Ba6RhBi2 (space group P-62m, no. 189) / r²SCAN+rVV10 / magnetization M 0.00 Bohr magnetons per atom
MgZnSi2O6 orthopyroxene / an optimally tuned hybrid (PBE-based, with a spin-orbit correction) / calculated energy difference ΔEg between the smallest direct and fundamental band gaps using the optimally tuned (OT) hybrid 0.00 eV